Task: estimate the ωB97X-D3(BJ) result for gaseous TaH2F3⁻ (doublet, anion of: trifluorodihydridotantalum).
Answer: largest F–Ta–H bond angle 139 ° and angle subtended at Ta by two H atoms 83 °